First-principles data

PBEsol run on Ti3VNi2Al6 in No. 10 finished: average V-site bond length (12 nearest neighbors) = 2.743 Å